Calculated properties

| compound | symmetry | system | method | lowest optical phonon at the zone centre (negative if imaginary) [cm⁻¹] |
|---|---|---|---|---|
| V₃W₅ | Im-3m, #229 | +1.5% biaxial strain in (110), no Poisson relaxation | DFT-r2SCAN | 144.1 |